DFT results

We ran r2SCAN on HfTaTi₂O₈ (C2/m, monoclinic) (+4.5% biaxial strain parallel to (001), zero out-of-plane strain) and found that its total magnetic moment per atom is 0.08 μ_B/atom. We ran HSE06 on Ir₂PtMn (Pmmm, orthorhombic) and found that its total magnetic moment per atom is 0.00 μ_B/atom. When BaLaMnRuO₆ (I4̄, tetragonal) is calculated with PBEsol (remark: doubtful: a missing or small moment may come from starting with too little spin, or none), the total magnetic moment per atom is 0.32 μ_B/atom. When RbFeCl₃ (Pm3̄m, cubic) (under uniaxial strain of +0.75% in the [001] direction) is calculated with SCAN+rVV10, the total magnetic moment per atom is 0.00 μ_B/atom. We ran sX-LDA on Hf₄VSSe₉ (P3m1, trigonal) (at the lattice parameters of Hf₄ZrSSe₉) and found that its total magnetic moment per atom is 0.07 μ_B/atom. We ran LDA on Mg₂CoCuO₆ (R3, rhombohedral) (at the lattice parameters of Mg₂IrCuO₆) and found that its total magnetic moment per atom is 0.22 μ_B/atom. We ran r2SCAN on MnRh₂Ga₄ (P4/mmm, tetragonal) and found that its total magnetic moment per atom is 0.00 μ_B/atom. When Zn2V2Se3S3 (Pm) is calculated with PBEsol (remark: doubtful: it relaxed to a cell whose proportions differ from the given one's by over 8%), the total magnetic moment per atom is 0.15 μ_B/atom. When MnNi₂Pd₂Cu₃ (P4mm, tetragonal) is calculated with PBEsol, the total magnetic moment per atom is 0.48 μ_B/atom. We ran HSE06 on Rb₂PuCl₆ (P3̄m1, trigonal) and found that its total magnetic moment per atom is 0.44 μ_B/atom. We ran PBEsol on Cs2LiCrH6 (P-3m1) (spins alternating (10-10) planes) and found that its total magnetic moment per atom is 0.00 μ_B/atom. We ran PBEsol on YMn₂GeSi (I4mm, tetragonal) and found that its total magnetic moment per atom is 0.71 μ_B/atom. We ran PBEsol on Mg₂LaSmCu₄ (P6̄m2, hexagonal) (uniaxial ε_[0001] = +1%, ε_⊥ = 0) and found that its total magnetic moment per atom is 0.76 μ_B/atom. When Mn₂Ir₃Ge (P6₃/mmc, hexagonal) is calculated with PBEsol+SOC (remark: not the ground state), the total magnetic moment per atom is 1.41 μ_B/atom. When a free-standing 2D crystal of NiO (at the lattice parameters of SnO) is calculated with HSE06, the total magnetic moment per atom is 0.00 μ_B/atom. When HoSe (I4/mmm, tetragonal) (uniaxial ε_[100] = +3%, ε_⊥ = 0) is calculated with GAM, the total magnetic moment per atom is 0.00 μ_B/atom. We ran r2SCAN on Fe2Ni9As (P4/mmm) (at 2.5 GPa) and found that its total magnetic moment per atom is 0.97 μ_B/atom. We ran r2SCAN+SOC on La₂Rh₄FeAs₃ (P4̄m2, tetragonal) and found that its total magnetic moment per atom is 0.29 μ_B/atom. We ran OFR2 on Mo2Ag3Co3 (Amm2) (+3% uniaxial strain along [010]) and found that its total magnetic moment per atom is 0.37 μ_B/atom. We ran PBEsol on CrCo₂Sn (Fm3̄m, cubic) and found that its total magnetic moment per atom is 1.00 μ_B/atom. When Zn2MnO3 (P-3m1) is calculated with PBEsol, the total magnetic moment per atom is 0.83 μ_B/atom. We ran LDA (VWN) on AlB2-type PuB₂ (remark: not the ground state) and found that its total magnetic moment per atom is 1.27 μ_B/atom. We ran HSE12s on TiV₃SSe₇ (Pm, monoclinic) (at the lattice parameters of TiMo₃SSe₇) and found that its total magnetic moment per atom is 0.25 μ_B/atom. When TiFeRhGe (F4̄3m, cubic) (at the lattice parameters of MnFeRhGe) is calculated with r2SCAN, the total magnetic moment per atom is 0.25 μ_B/atom. We ran r2SCAN on Co2Ag2Ru (I4mm) (remark: doubtful: it relaxed to a cell whose proportions differ from the given one's by over 8%) and found that its total magnetic moment per atom is 1.11 μ_B/atom. When CoIr₂Pd₃ (R32, rhombohedral) is calculated with PBEsol, the total magnetic moment per atom is 0.44 μ_B/atom. When FeCo₃Si₂ (C2/m, monoclinic) (ordered, space group C2/m, 47% unlike pairs) is calculated with HSE06, the total magnetic moment per atom is 1.17 μ_B/atom. When wurtz-stannite Cu₂FeSiS₄ (↑↓↑↓ spin order) is calculated with PBEsol+U, the total magnetic moment per atom is 0.00 μ_B/atom. When K₂LiCrH₆ (P3̄m1, trigonal) is calculated with PBEsol, the total magnetic moment per atom is 0.30 μ_B/atom. We ran PBEsol+U on Mg₇MnO₈ (P4/mmm, tetragonal) and found that its total magnetic moment per atom is 0.31 μ_B/atom. We ran HSE06 on Cr₂Se₂ClI (Pmm2, orthorhombic) (biaxially strained by +3% in the (001) plane) and found that its total magnetic moment per atom is 1.00 μ_B/atom. We ran LDA on Mn₂Pt₂PdNi (P4mm, tetragonal) (remark: doubtful: it relaxed to a cell whose proportions differ from the given one's by over 8%) and found that its total magnetic moment per atom is 0.62 μ_B/atom.